[rev-vdW-DF2] COOH surface species on an Al3Ti(110) slab with aluminum termination: nearest-neighbour O_ads–Al_surf distance = 1.91 angstrom, nearest-neighbour C_ads–Al_surf distance = 2.06 angstrom, maximum O-C bond length within the adsorbate = 1.33 angstrom, O–H bond length in the adsorbate = 0.98 angstrom
[rev-vdW-DF2] H2O on Al/Ni-terminated NiAl(110): nearest-neighbour O_ads–Al_surf distance = 2.08 angstrom, O–H bond length in the adsorbate = 0.98 angstrom